Q: What does DFT-r2SCAN give for La2 Ni1 S1 [Cmcm, No. 63]?
A: The intensity reflection coefficient at 450 nm is 41 %, the intensity reflection coefficient at 550 nm is 48 %, the intensity reflection coefficient at 633 nm is 54 % and the intensity reflection coefficient at 650 nm is 55 %.

Task: estimate the DFT-r2SCAN result for Lu1 Pt2 Si2 [I4/mmm, No. 139].
Answer: intensity reflection coefficient at 450 nm 47 %, intensity reflection coefficient at 550 nm 50 %, intensity reflection coefficient at 633 nm 54 % and intensity reflection coefficient at 650 nm 57 %

Q: What does DFT-r2SCAN give for Al3 Au2 Y2 [C2/m, No. 12]?
A: The intensity reflection coefficient at 450 nm is 52 %, the intensity reflection coefficient at 550 nm is 56 %, the intensity reflection coefficient at 633 nm is 59 % and the intensity reflection coefficient at 650 nm is 59 %.

Task: estimate the DFT-r2SCAN result for Hf1 N2 Ti3 [C2/m, No. 12].
Answer: intensity reflection coefficient at 450 nm 50 %, intensity reflection coefficient at 550 nm 51 %, intensity reflection coefficient at 633 nm 51 % and intensity reflection coefficient at 650 nm 51 %

Task: estimate the DFT-r2SCAN result for Ag5ZnAl [Cmcm].
Answer: intensity reflection coefficient at 450 nm 67 %, intensity reflection coefficient at 550 nm 73 %, intensity reflection coefficient at 633 nm 73 % and intensity reflection coefficient at 650 nm 73 %

Q: What does DFT-r2SCAN give for Al5 Bi1 Ca5 [P-6m2, No. 187]?
A: The intensity reflection coefficient at 450 nm is 56 %, the intensity reflection coefficient at 550 nm is 54 %, the intensity reflection coefficient at 633 nm is 58 % and the intensity reflection coefficient at 650 nm is 58 %.

Task: estimate the DFT-r2SCAN result for In3 La2 Pd1 [Pmm2, No. 25].
Answer: intensity reflection coefficient at 450 nm 46 %, intensity reflection coefficient at 550 nm 51 %, intensity reflection coefficient at 633 nm 51 % and intensity reflection coefficient at 650 nm 52 %

Task: estimate the DFT-r2SCAN result for Au1 Cu1 Pd1 Ti1 [I-4m2, No. 119].
Answer: intensity reflection coefficient at 450 nm 57 %, intensity reflection coefficient at 550 nm 54 %, intensity reflection coefficient at 633 nm 56 % and intensity reflection coefficient at 650 nm 56 %

Task: estimate the DFT-r2SCAN result for Fe1 Ga1 Ir1 Mn1 [F-43m, No. 216].
Answer: intensity reflection coefficient at 450 nm 54 %, intensity reflection coefficient at 550 nm 50 %, intensity reflection coefficient at 633 nm 51 % and intensity reflection coefficient at 650 nm 51 %

Q: What does DFT-r2SCAN give for C1 Fe6 Ga2 [P4/mmm, No. 123]?
A: The intensity reflection coefficient at 450 nm is 46 %, the intensity reflection coefficient at 550 nm is 49 %, the intensity reflection coefficient at 633 nm is 53 % and the intensity reflection coefficient at 650 nm is 54 %.

Q: What does DFT-r2SCAN give for Ag4 Ca4 Sr3 [Immm, No. 71]?
A: The intensity reflection coefficient at 450 nm is 60 %, the intensity reflection coefficient at 550 nm is 70 %, the intensity reflection coefficient at 633 nm is 76 % and the intensity reflection coefficient at 650 nm is 77 %.

Task: estimate the DFT-r2SCAN result for Ag2 B1 Ba1 Se4 [I-42m, No. 121].
Answer: intensity reflection coefficient at 450 nm 22 %, intensity reflection coefficient at 550 nm 15 %, intensity reflection coefficient at 633 nm 11 % and intensity reflection coefficient at 650 nm 11 %

Task: estimate the DFT-r2SCAN result for Pt3 Sn2 Sr1 [P6/mmm, No. 191].
Answer: intensity reflection coefficient at 450 nm 44 %, intensity reflection coefficient at 550 nm 49 %, intensity reflection coefficient at 633 nm 60 % and intensity reflection coefficient at 650 nm 60 %

Q: What does DFT-r2SCAN give for Ba2 Cu1 Ir1 [Amm2, No. 38]?
A: The intensity reflection coefficient at 450 nm is 49 %, the intensity reflection coefficient at 550 nm is 44 %, the intensity reflection coefficient at 633 nm is 40 % and the intensity reflection coefficient at 650 nm is 40 %.

Q: What does DFT-r2SCAN give for Mg1 Pd1 Ru1 Sc1 [P4mm, No. 99]?
A: The intensity reflection coefficient at 450 nm is 44 %, the intensity reflection coefficient at 550 nm is 52 %, the intensity reflection coefficient at 633 nm is 61 % and the intensity reflection coefficient at 650 nm is 63 %.

Q: What does DFT-r2SCAN give for Ca2 Cu3 Ga4 Ru1 [P-4m2, No. 115]?
A: The intensity reflection coefficient at 450 nm is 59 %, the intensity reflection coefficient at 550 nm is 65 %, the intensity reflection coefficient at 633 nm is 69 % and the intensity reflection coefficient at 650 nm is 68 %.

Task: estimate the DFT-r2SCAN result for Ru1 V1 Zr1 [Imma, No. 74].
Answer: intensity reflection coefficient at 450 nm 61 %, intensity reflection coefficient at 550 nm 61 %, intensity reflection coefficient at 633 nm 62 % and intensity reflection coefficient at 650 nm 62 %

Task: estimate the DFT-r2SCAN result for Mn1 Sc1 Si1 [P4/nmm, No. 129].
Answer: intensity reflection coefficient at 450 nm 43 %, intensity reflection coefficient at 550 nm 49 %, intensity reflection coefficient at 633 nm 49 % and intensity reflection coefficient at 650 nm 50 %

Q: What does DFT-r2SCAN give for Au1 Ba5 Zn4 [P4/mmm, No. 123]?
A: The intensity reflection coefficient at 450 nm is 63 %, the intensity reflection coefficient at 550 nm is 56 %, the intensity reflection coefficient at 633 nm is 48 % and the intensity reflection coefficient at 650 nm is 48 %.

Q: What does DFT-r2SCAN give for In1 Sb3 Zr5 [P63/mcm, No. 193]?
A: The intensity reflection coefficient at 450 nm is 44 %, the intensity reflection coefficient at 550 nm is 50 %, the intensity reflection coefficient at 633 nm is 56 % and the intensity reflection coefficient at 650 nm is 56 %.

Task: estimate the DFT-r2SCAN result for Ag2 Ba2 Mg3 [C2/m, No. 12].
Answer: intensity reflection coefficient at 450 nm 68 %, intensity reflection coefficient at 550 nm 64 %, intensity reflection coefficient at 633 nm 67 % and intensity reflection coefficient at 650 nm 68 %

Task: estimate the DFT-r2SCAN result for Al2 Mg1 Pt1 [Cmcm, No. 63].
Answer: intensity reflection coefficient at 450 nm 48 %, intensity reflection coefficient at 550 nm 53 %, intensity reflection coefficient at 633 nm 66 % and intensity reflection coefficient at 650 nm 68 %

Q: What does DFT-r2SCAN give for Ag2 Al3 Y2 [Cmcm, No. 63]?
A: The intensity reflection coefficient at 450 nm is 44 %, the intensity reflection coefficient at 550 nm is 54 %, the intensity reflection coefficient at 633 nm is 52 % and the intensity reflection coefficient at 650 nm is 51 %.

Task: estimate the DFT-r2SCAN result for Ga1 Mg1 Ni2 [P4/mmm, No. 123].
Answer: intensity reflection coefficient at 450 nm 38 %, intensity reflection coefficient at 550 nm 45 %, intensity reflection coefficient at 633 nm 49 % and intensity reflection coefficient at 650 nm 51 %

Q: What does DFT-r2SCAN give for Pt5 Sc1 [C2/m, No. 12]?
A: The intensity reflection coefficient at 450 nm is 58 %, the intensity reflection coefficient at 550 nm is 59 %, the intensity reflection coefficient at 633 nm is 60 % and the intensity reflection coefficient at 650 nm is 61 %.

Q: What does DFT-r2SCAN give for Ni5AuAl6 [Cmmm]?
A: The intensity reflection coefficient at 450 nm is 54 %, the intensity reflection coefficient at 550 nm is 47 %, the intensity reflection coefficient at 633 nm is 36 % and the intensity reflection coefficient at 650 nm is 34 %.

Q: What does DFT-r2SCAN give for Ga1 Rh2 Ta1 [I4/mmm, No. 139]?
A: The intensity reflection coefficient at 450 nm is 54 %, the intensity reflection coefficient at 550 nm is 52 %, the intensity reflection coefficient at 633 nm is 50 % and the intensity reflection coefficient at 650 nm is 50 %.

Task: estimate the DFT-r2SCAN result for Ir2 Ru3 W3 [Pmmm, No. 47].
Answer: intensity reflection coefficient at 450 nm 64 %, intensity reflection coefficient at 550 nm 63 %, intensity reflection coefficient at 633 nm 62 % and intensity reflection coefficient at 650 nm 62 %

Q: What does DFT-r2SCAN give for LaOsGe3 [I4mm]?
A: The intensity reflection coefficient at 450 nm is 49 %, the intensity reflection coefficient at 550 nm is 53 %, the intensity reflection coefficient at 633 nm is 56 % and the intensity reflection coefficient at 650 nm is 55 %.

Task: estimate the DFT-r2SCAN result for Ca5 Pd6 Y1 [Cmmm, No. 65].
Answer: intensity reflection coefficient at 450 nm 44 %, intensity reflection coefficient at 550 nm 66 %, intensity reflection coefficient at 633 nm 72 % and intensity reflection coefficient at 650 nm 74 %

Q: What does DFT-r2SCAN give for Mn2 Rh1 Ti3 [P4/mmm, No. 123]?
A: The intensity reflection coefficient at 450 nm is 53 %, the intensity reflection coefficient at 550 nm is 54 %, the intensity reflection coefficient at 633 nm is 55 % and the intensity reflection coefficient at 650 nm is 55 %.

Task: estimate the DFT-r2SCAN result for Mo1 V1 W2 [P4/mmm, No. 123].
Answer: intensity reflection coefficient at 450 nm 55 %, intensity reflection coefficient at 550 nm 54 %, intensity reflection coefficient at 633 nm 59 % and intensity reflection coefficient at 650 nm 59 %